Compound, Space group, System, Method, Remark, Result
In4Pd2Rh, I4/mmm, "neutral In_Rh center, 28-atom cell, from the pure elements", PET-OMAD-S (machine-learned potential), -, formation energy 2.04 eV
BiN2Sc4Sn, P-6m2, "C_N center, 1 in 8", r²SCAN, -, unit-cell edge length a 3.349 Å; unit cell dimension c 14.38 Å; ⟨d⟩ from the doped site to its 6 NNs 2.270 Å; change in cell volume per atom 0.709 %
Ba2Rh, P-3m1, "neutral Rh vacancy (site 2 of 2), 36-atom cell, Ba-rich", r²SCAN, -, formation energy -0.61 eV
RuZr5, C2/m, "(100) surface plane, 5.1 Å film", PBEsol, -, N(E) within ~0.2 eV of EF 1.357 states/eV per atom
AlMn2Rh4Si, P4/mmm, -, r²SCAN, -, N(E) within ~0.4 eV of EF 0.218 states/eV per atom; spin polarization near the Fermi level 62.84 %; largest local spin magnetic moment μ_spin 3.851 μ_B
As2Ni3Sb2, P2_1/c, "(010) surface plane, 15.9 Å film", r2SCAN+rVV10, -, surface energy 1.06 J/m2
Ru6Al5P, Immm, "(001) surface, 18.8 Å film", HSE12s, -, calculated energy gap 0.00 eV
eta-Mn3N2, I4/mmm, "(110) surface, 4.0 Å film", HSEsol, not the ground state, N(E) within ~0.2 eV of EF 0.207 states/eV per atom; spin polarization near the Fermi level 99.97 %; largest local spin magnetic moment μ_spin 3.935 μ_B
Pb3S4Sn, Cmmm, -, WC, -, calculated E_gap (HOMO-LUMO) 0.000 eV
Sc8FeCu2, C2/m, -, PBEsol, -, E_f -0.16 eV atom⁻¹
Hg2SiTe4, I-42m, -, PET-MAD-S 1.6 (machine-learned potential), -, E_f -0.16 eV atom⁻¹
Fe13Ge3, Pm-3m, "Bi substituting for Fe (site 2 of 4), 1 in 26", r²SCAN, -, N(E) within ~0.4 eV of EF 0.703 states/eV per atom; spin polarization near the Fermi level -49.49 %; net magnetic moment of the simulation cell (spin only) 63.41 μ_B; largest local spin magnetic moment μ_spin 2.888 μ_B
As2AuIn, C2/m, "neutral V_As center, 36-atom cell", PBEsol, -, N(E) within ~0.4 eV of EF 0.303 states/eV per atom
YSc4Pd5, P4/mmm, "(101) surface, 6.5 Å film", r²SCAN, -, surface energy 1.61 J/m2
AlC2Ta3 MAX phase, -, -, r²SCAN, -, N(E) within ~0.4 eV of EF 0.171 states/eV per atom
BaCaP2Zn, Cmc2_1, "(100) surface plane, 4.2 Å film", HSE12s+SOC, -, calculated direct band gap 1.440 eV